Computed values

Calculations on a surface Ga atom (bonded to 3 As, and to F of the adsorbate; 0.4 Å below the adsorbate-free surface's top heavy atom) beside reacted XeF2 (split into Xe (with no bond to the surface), F (on Ga) and F (on As)) on bare, unpassivated (110) In$_{0.5}$Ga$_{0.5}$As (coverage 0.69 × 10¹⁴ cm⁻²) with r2SCAN+rVV10 (remark: the alloy is an ordered stand-in; other products may be lower) yield a minimum Ga–As bond length of 2.43 Å, a d$_{max}$(Ga–As) of 2.58 Å and a d(Ga–F_ads) of 1.78 Å.